Simulation summary

* gas-phase negative ion formation via e⁻ + BaF2 → BaF + F⁻: B2GP-PLYP-D3(BJ)//ωB97X-D3(BJ) (remark: not checked against measurements) thermodynamic energy threshold E_thr at 0 K 2.60 eV
* CH2CHCHCH2/Ru(0001) adsorption system: rev-vdW-DF2 (remark: this method missed its lab check on binding energies) harmonic ΔG_ads at 200 °C, 10 Pa -1.20 eV, harmonic ΔG_ads at 300 °C, 10 Pa -0.91 eV, harmonic ΔG_ads at 400 °C, 10 Pa -0.63 eV